First-principles data

When a S vacancy in CuZn2AlS4 (space group No. 121) is calculated with r²SCAN with HSE06 band edges, the E_ZPL (electron capture, initial charge +2) is 1.88 eV, the Franck–Condon shift for electron capture at charge +2 is 1.20 eV, the average phonon energy for electron capture in charge state +2 is 15 meV, the lower bound on the HR factor for electron capture at charge +2 is 82.2, the classical electron capture barrier for charge state +2 is 0.10 eV and the emission maximum assuming radiative electron capture by a center of charge +2 is 0.69 eV.

We ran HSE06 on a F-on-O substitution in CaSiO3-walstromite (Wyckoff 2i, at 0.45 0.69 0.86 in direct coordinates) and found that its (1+/1−) thermodynamic transition level above the valence band edge is 4.45 eV and its (1+/1−) thermodynamic transition level below the conduction band edge is 2.16 eV.

We ran r²SCAN+rVV10 on the (201) surface of orthorhombic Sb2Se3 (space group Pnma) (ending in Se over Sb) and found that its shift of the outer Se atoms toward the vacuum, relative to the slab midplane is -0.12 angstrom.

When the (100) surface of Sn2(BF4)F3 (space group Pnma) (ending in 2 F over SnB, F, 2 F, F and F, from the bulk band edges) is calculated with r²SCAN+rVV10, the electron affinity is 2.63 eV.

We ran r²SCAN+rVV10 on CuAsO4 (space group C2/m) and found that its volume per atom is 11.7 A^3/atom.

We ran r2SCAN on MgTi4N5 (space group No. 71) and found that its heat of formation is -1.80 eV atom⁻¹.

When the (0001) face of Ba3Gd4O9 (space group No. 155) (terminated by Gd over 3 O) is calculated with r2SCAN, the shift of the outer Gd atoms toward the vacuum, relative to the slab midplane is -0.35 angstrom.

When a Ba vacancy in Ba2CaAl2P4 (space group No. 12) is calculated with HSE06 (remark: further charges may be stable), the (0/2−) thermodynamic transition level above the valence band edge is 0.24 eV and the (0/2−) thermodynamic transition level below the conduction band edge is 0.77 eV.

We ran r²SCAN+rVV10 with HSE06 band edges on a Mg-on-Cu substitution in Cu6NbVTe8 (space group No. 111) (2f position, fractional coordinates 0.5, 0, 0.5) and found that its number of unpaired electrons in the +1 charge state is 0.00, its number of unpaired electrons in the 0 charge state is 1 and its number of unpaired electrons in the -1 charge state is 2.

We ran r²SCAN+rVV10 with HSE06 band edges on interstitial H in Zn2P2S6 (space group C2/m) (in the growth that favours it most) and found that its formation energy (EF = Eg/2) is 1.61 eV.

We ran r²SCAN with HSE06 band edges on a Cl-on-O substitution in α-BeO (under the most favorable growth conditions for the defect) and found that its formation energy (EF = Eg/2) is 2.86 eV.

We ran r²SCAN with HSE06 band edges on a C-on-P substitution in LaSi2P6 (space group No. 36) (4a site, fractional coordinates 0, 0.16, 0.72, growth limit where the defect forms most readily) and found that its formation energy (EF = Eg/2) is 1.73 eV.

We ran r2SCAN on a randomly substituted solid solution of YNb0.5Ta0.5O4 (space group No. 15) and found that its heat of formation is -3.51 eV atom⁻¹.

We ran r²SCAN with HSE06 band edges on a Eu-on-Sc substitution in ScAlO3 perovskite and found that its (1+/0) thermodynamic transition level above the valence band edge is 0.79 eV, its (1+/0) thermodynamic transition level below the conduction band edge is 5.78 eV, its (0/1−) thermodynamic transition level above the valence band edge is 4.23 eV and its (0/1−) thermodynamic transition level below the conduction band edge is 2.34 eV.

When the (001) surface of tetragonal BaNi2As2 (space group I4/mmm) (ending in half a plane of Ba over As) is calculated with r2SCAN, the half the trace of the surface stress tensor (tensile positive) is 0.7 N/m.

When the (111) face of Sr3PdIrO6 (space group No. 15) (terminated by Sr over Sr and 2 O, from the bulk band edges) is calculated with r2SCAN, the VBM depth below vacuum is 2.29 eV.